At the r²SCAN level, NaLaSe₂ (R3̄m) shows a magnetic moment of 0.00 μB/atom.
At the r²SCAN level, LaGdI₅Br (P1) (remark: the magnetic order is undecided) shows a magnetic moment of 0.88 μB/atom.
At the r²SCAN level, Rb2MgBr4 (I4/mmm) shows a magnetic moment of 0.00 μB/atom.
At the r²SCAN level, Ce₃Sn (Pm3̄m) shows a magnetic moment of 1.25 μB/atom.